| Formula | Symmetry | Theory | G_H [GPa] | E_Hill [GPa] | Elastic modulus C11 [GPa] | Elastic modulus C12 [GPa] | Elastic modulus C13 [GPa] | Elastic modulus C33 [GPa] |
|---|---|---|---|---|---|---|---|---|
| cesium thallium iodide Cs4TlI5 | No. 79 | PBEsol | 4.45 | 11.66 | 23.46 | 6.31 | 2.82 | 21.85 |